Calculated properties

Task: estimate the HSE06+D3(BJ) result for monoclinic AlInTeSe<sub>2</sub> (space group #8).
Answer: calculated E<sub>g</sub> 0.98 eV

Task: estimate the PBEsol result for tetragonal ZrO<sub>2</sub> (strained +2.25% in shear between [100] and [001]).
Answer: energy relative to the unstrained structure 0.565 meV atom⁻¹ and σ<sub>shear</sub> 0.734 GPa

Task: estimate the PBEsol result for rhombohedral InZnPS (space group #160).
Answer: average volume per atom 22.5 Å3/atom

Task: estimate the GFN1-xTB (tight binding) result for trigonal Al<sub>2</sub>B<sub>6</sub>N<sub>5</sub>P<sub>3</sub> (space group #156) (-1% uniaxial deformation along [1-100]).
Answer: energy relative to the unstrained structure 0.834 meV atom⁻¹ and uniaxial stress (tension positive) -2.970 GPa

Task: estimate the r2SCAN result for tetragonal Ta<sub>2</sub>TiWCo<sub>8</sub> intermetallic (space group #115) (at a pressure of 4 GPa).
Answer: net magnetization 1.01 μB per atom

Task: estimate the PBEsol result for tetragonal VHfS<sub>4</sub> (vanadium hafnium sulfide) (space group #82) (AFM stacking of FM (001) layers) (remark: doubtful: the average over energy may be far from the value at the Fermi level itself, and can even change the other way).
Answer: DOS within ~0.4 eV of E<sub>F</sub> 0.522 states/eV per atom

Task: estimate the r2SCAN result for CdPd2Ag (space group Fm-3m).
Answer: calculated density 10.92 g cm⁻³, ⟨d<sub>NN</sub>⟩ 2.776 Å, unit-cell edge length a 6.411 Å and mean distance d<sub>avg</sub> of the 8 nearest atoms from the Cd site 2.776 Å

Q: What does HSE06 give for orthorhombic SrLaCd<sub>2</sub>Si<sub>2</sub> (strontium lanthanum cadmium silicide) (space group #51) (remark: doubtful: it includes the strain energy of another functional's geometry)?
A: The enthalpy of formation is -0.43 eV atom⁻¹.

Q: What does PBEsol give for tetragonal MgPd<sub>5</sub>AlGa intermetallic (space group #107)?
A: The DOS within ~0.2 eV of E<sub>F</sub> is 0.345 states/eV per atom.

Q: What does r2SCAN give for orthorhombic CaMg<sub>2</sub>Ir intermetallic (space group #63) ((001) plane strained biaxially by +0.5%)?
A: The average volume per atom is 22.2 Å3/atom.

Q: What does HSE06 give for monoclinic ordered Hg<sub>0.5</sub>Cd<sub>0.5</sub>S<sub>0.75</sub>Te<sub>0.25</sub> (space group #8)?
A: The calculated lowest direct bandgap is 0.439 eV.

Task: estimate the HSE06+D3(BJ) result for monoclinic ordered Hf<sub>0.5</sub>Zr<sub>0.5</sub>VSe<sub>4</sub> (space group #10).
Answer: net magnetization 0.17 μB per atom